Computed values

We ran r²SCAN on ZrZn2Sn (space group P4/mmm) and found that its theoretical density is 7.80 g/cm^3, its signed distance to the hull of all other phases (positive above) is -5 meV per atom, its cohesive energy is 3.32 eV atom⁻¹ and its density of states at the Fermi level is 0.26 per eV per atom.